First-principles data

According to r2SCAN, S substituting for Si at the Σ3 (112)[1-10] symmetric tilt grain boundary in fluorite CoSi2 (0.96 solute atoms/nm²) (remark: not checked against measurements) has an E_seg at the most stable site vs. the same site type in bulk CoSi2 (negative if bound) of -0.22 eV.